DFT results

r²SCAN, of the electrons alone, at long wavelengths predicts that CsNaZrO₃ (I4mm, tetragonal) has a n of 1.873 and a birefringence Δn of 0.078.

r²SCAN+U, harmonic predicts that GdFeO3-type YTiO₃ has an average phonon frequency (r2SCAN+U) of 338 cm^-1, a maximum phonon frequency ω_max calculated with r²SCAN+U of 680 cm^-1 and a r2SCAN+U ZPE of 62.9 meV/atom.